the gas-phase protolysis AlH(CH3)2 + HBr → AlH(CH3)Br + CH4
functional: ωB97M-V//ωB97X-D3(BJ)
quantum tunnelling correction factor at 100 °C from the Eckart model for the highest transition state: 1.2
quantum tunnelling correction factor at 200 °C from the Eckart model for the highest transition state: 1.1
quantum tunnelling correction factor at 300 °C from the Eckart model for the highest transition state: 1.1
quantum tunnelling correction factor at 400 °C from the Eckart model for the highest transition state: 1

the gas-phase reaction HfCp2Cl2 + Si(NH2)4 → Hf(NH2)CpCl2 + Si(NH2)3(cyclo[CHCHCHCHCH]), second reactant: a molecular model of an amino group; surface modeled: silicon nitride
functional: ωB97M-V//ωB97X-D3(BJ)
remark: another of the model's groups binds in the highest saddle, which may lie too low
quantum tunnelling correction factor at 100 °C from the Eckart model for the highest transition state: 1
quantum tunnelling correction factor at 200 °C from the Eckart model for the highest transition state: 1
quantum tunnelling correction factor at 300 °C from the Eckart model for the highest transition state: 1
quantum tunnelling correction factor at 400 °C from the Eckart model for the highest transition state: 1

gas-phase ligand exchange between RuHCl(CO)₃ and SiH₄ to form RuH₂(CO)₃ and SiH₃Cl
functional: ωB97M-V//ωB97X-D3(BJ)
quantum tunnelling correction factor at 100 °C from the Eckart model for the highest transition state: 1
quantum tunnelling correction factor at 200 °C from the Eckart model for the highest transition state: 1
quantum tunnelling correction factor at 300 °C from the Eckart model for the highest transition state: 1
quantum tunnelling correction factor at 400 °C from the Eckart model for the highest transition state: 1

HfF₄ + SiHCl₃ → Hf(SiCl₃)F₃ + HF (silylation, gas phase)
functional: ωB97M-V//ωB97X-D3(BJ)
quantum tunnelling correction factor at 100 °C from the Eckart model for the highest transition state: 1
quantum tunnelling correction factor at 200 °C from the Eckart model for the highest transition state: 1
quantum tunnelling correction factor at 300 °C from the Eckart model for the highest transition state: 1
quantum tunnelling correction factor at 400 °C from the Eckart model for the highest transition state: 1

protonolysis reaction In(CH₃)₃(g) + CH₃CH₂OH(g) → In(CH₃CH₂O)(CH₃)₂(g) + CH₄(g)
functional: ωB97M-V//ωB97X-D3(BJ)
quantum tunnelling correction factor at 100 °C from the Eckart model for the highest transition state: 3.4
quantum tunnelling correction factor at 200 °C from the Eckart model for the highest transition state: 2.1
quantum tunnelling correction factor at 300 °C from the Eckart model for the highest transition state: 1.7
quantum tunnelling correction factor at 400 °C from the Eckart model for the highest transition state: 1.4

the gas-phase protolysis MoO2Cl2 + CH3CH2OH → MoO2(CH3CH2O)Cl + HCl
functional: ωB97M-V//ωB97X-D3(BJ)
quantum tunnelling correction factor at 100 °C from the Eckart model for the highest transition state: 1.4
quantum tunnelling correction factor at 200 °C from the Eckart model for the highest transition state: 1.2
quantum tunnelling correction factor at 300 °C from the Eckart model for the highest transition state: 1.2
quantum tunnelling correction factor at 400 °C from the Eckart model for the highest transition state: 1.1

the gas-phase silylation IrCl(CO)3 + SiH2Cl2 → Ir(SiHCl2)(CO)3 + HCl
functional: ωB97M-V//ωB97X-D3(BJ)
quantum tunnelling correction factor at 100 °C from the Eckart model for the highest transition state: 1.3
quantum tunnelling correction factor at 200 °C from the Eckart model for the highest transition state: 1.2
quantum tunnelling correction factor at 300 °C from the Eckart model for the highest transition state: 1.1
quantum tunnelling correction factor at 400 °C from the Eckart model for the highest transition state: 1.1

abstraction reaction SiBr₄ + GeH₃ → SiBr₃ + GeH₃Br in the gas phase
functional: ωB97M-V//ωB97X-D3(BJ)
quantum tunnelling correction factor at 100 °C from the Eckart model for the highest transition state: 1
quantum tunnelling correction factor at 200 °C from the Eckart model for the highest transition state: 1
quantum tunnelling correction factor at 300 °C from the Eckart model for the highest transition state: 1
quantum tunnelling correction factor at 400 °C from the Eckart model for the highest transition state: 1

abstraction reaction Ga(CH₃)₃ + CF₃ → Ga(CH₂)(CH₃)₂ + CHF₃ in the gas phase
functional: ωB97M-V//ωB97X-D3(BJ)
quantum tunnelling correction factor at 100 °C from the Eckart model for the highest transition state: 5.9
quantum tunnelling correction factor at 200 °C from the Eckart model for the highest transition state: 3
quantum tunnelling correction factor at 300 °C from the Eckart model for the highest transition state: 2.1
quantum tunnelling correction factor at 400 °C from the Eckart model for the highest transition state: 1.7

the gas-phase protolysis Ta(NH2)3I2 + NH3 → Ta(NH2)4I + HI
functional: ωB97M-V//ωB97X-D3(BJ)
quantum tunnelling correction factor at 100 °C from the Eckart model for the highest transition state: 1
quantum tunnelling correction factor at 200 °C from the Eckart model for the highest transition state: 1
quantum tunnelling correction factor at 300 °C from the Eckart model for the highest transition state: 1
quantum tunnelling correction factor at 400 °C from the Eckart model for the highest transition state: 1

gas-phase protolytic ligand exchange between Ti(CH₃)Cl₃ and HN(CH₃)₂ forming Ti(N(CH₃)₂)(CH₃)Cl₂ and HCl
functional: ωB97M-V//ωB97X-D3(BJ)
quantum tunnelling correction factor at 100 °C from the Eckart model for the highest transition state: 1.2
quantum tunnelling correction factor at 200 °C from the Eckart model for the highest transition state: 1.1
quantum tunnelling correction factor at 300 °C from the Eckart model for the highest transition state: 1.1
quantum tunnelling correction factor at 400 °C from the Eckart model for the highest transition state: 1.1

protonolysis reaction Ti(NH₂)₃F(g) + NH₃(g) → Ti(NH₂)₄(g) + HF(g)
functional: ωB97M-V//ωB97X-D3(BJ)
quantum tunnelling correction factor at 100 °C from the Eckart model for the highest transition state: 1
quantum tunnelling correction factor at 200 °C from the Eckart model for the highest transition state: 1
quantum tunnelling correction factor at 300 °C from the Eckart model for the highest transition state: 1
quantum tunnelling correction factor at 400 °C from the Eckart model for the highest transition state: 1

the gas-phase oxidative addition Rh(Me-amd)(CO)2 + SiH2Cl2 → Rh(Me-amd)(SiH2Cl)Cl(CO)2, Me-amd: N,N'-dimethylacetamidinate
functional: ωB97M-V//ωB97X-D3(BJ)
quantum tunnelling correction factor at 100 °C from the Eckart model for the highest transition state: 1
quantum tunnelling correction factor at 200 °C from the Eckart model for the highest transition state: 1
quantum tunnelling correction factor at 300 °C from the Eckart model for the highest transition state: 1
quantum tunnelling correction factor at 400 °C from the Eckart model for the highest transition state: 1

protonolysis reaction InH₂(CH₃)(g) + H₂(g) → InH₃(g) + CH₄(g)
functional: ωB97M-V//ωB97X-D3(BJ)
quantum tunnelling correction factor at 100 °C from the Eckart model for the highest transition state: 12
quantum tunnelling correction factor at 200 °C from the Eckart model for the highest transition state: 3.5
quantum tunnelling correction factor at 300 °C from the Eckart model for the highest transition state: 2.2
quantum tunnelling correction factor at 400 °C from the Eckart model for the highest transition state: 1.7

gas-phase reaction Ru(cyclo[CHCHCHCHN])(EtCp) + Si(CH3)(OSiH3)3 → Ru(cyclo[CHCHCHCHN])(CH3) + Si(OSiH3)3(cyclo[C(CH2CH3)CHCHCHCH]), second reactant: a molecular model of a methyl; surface modeled: a low-k organosilicate
functional: ωB97M-V//ωB97X-D3(BJ)
quantum tunnelling correction factor at 100 °C from the Eckart model for the highest transition state: 1
quantum tunnelling correction factor at 200 °C from the Eckart model for the highest transition state: 1
quantum tunnelling correction factor at 300 °C from the Eckart model for the highest transition state: 1
quantum tunnelling correction factor at 400 °C from the Eckart model for the highest transition state: 1

gas-phase ligand exchange between WBr₅ and GeH₄ to form WHBr₄ and GeH₃Br
functional: ωB97M-V//ωB97X-D3(BJ)
quantum tunnelling correction factor at 100 °C from the Eckart model for the highest transition state: 1
quantum tunnelling correction factor at 200 °C from the Eckart model for the highest transition state: 1
quantum tunnelling correction factor at 300 °C from the Eckart model for the highest transition state: 1
quantum tunnelling correction factor at 400 °C from the Eckart model for the highest transition state: 1

gas-phase oxidative addition Pt(CH3)2(cod) + Cl2 → Pt(CH3)2(cod)Cl2, cod: 1,5-cyclooctadiene
functional: ωB97M-V//ωB97X-D3(BJ)
quantum tunnelling correction factor at 100 °C from the Eckart model for the highest transition state: 1
quantum tunnelling correction factor at 200 °C from the Eckart model for the highest transition state: 1
quantum tunnelling correction factor at 300 °C from the Eckart model for the highest transition state: 1
quantum tunnelling correction factor at 400 °C from the Eckart model for the highest transition state: 1

gas-phase ligand exchange between TaI₅ and TiCl₄ to form TaClI₄ and TiCl₃I
functional: ωB97M-V//ωB97X-D3(BJ)
quantum tunnelling correction factor at 100 °C from the Eckart model for the highest transition state: 1
quantum tunnelling correction factor at 200 °C from the Eckart model for the highest transition state: 1
quantum tunnelling correction factor at 300 °C from the Eckart model for the highest transition state: 1
quantum tunnelling correction factor at 400 °C from the Eckart model for the highest transition state: 1